{"compound": "CaCrMoO6", "space_group": "Cm, no. 8", "method": "PBEsol+DMFT", "max. long-lived d moment (PM state) [μ_B]": 1.866, "max. instantaneous d moment [μ_B]": 2.280}
{"compound": "Ba2Ag4SnGe3", "space_group": "P-4m2, no. 115", "method": "DFT-r2SCAN", "density of states within about 0.4 eV of the Fermi energy [states/eV per atom]": 0.482}
{"compound": "(11-20) ZnIn4P4S surface", "space_group": "R3m, no. 160", "system": "d_slab = 6.2 Å", "method": "WC", "remark": "doubtful: it includes the strain energy of another functional's geometry", "surface energy [J/m²]": 0.69}
{"compound": "(101) Ba3Ni2O6 surface", "space_group": "I4/mmm, no. 139", "system": "d_slab = 7.6 Å", "method": "DFT-HSE06", "computed energy gap [eV]": 0.99}